Simulation summary

MoNb [Pm$\bar{3}$m] by DFT-PBEsol (remark: doubtful) => mean Fermi velocity 8.655 10⁵ m/s
GaAlN2 [R3m], at 1.5 GPa by DFT-PBEsol => volume 10.8 Å³ per atom
AuGa2 [Fm-3m], +3% biaxial strain in the (001) plane by DFT (r2SCAN) => density of states within about 0.2 eV of the Fermi level 0.300 states/eV per atom, mean Fermi velocity 11.43 10⁵ m/s, mean in-plane stress, positive in tension 2.123 GPa
Tl2Bi2Te3Se [Cm] by DFT-PBEsol => density 8.246 g/cm³, mean distance to the nearest neighbour 3.089 Å, lattice constant a 15.47 Å, lattice constant b 4.435 Å, lattice constant c 7.667 Å, β of the conventional cell 99.39 °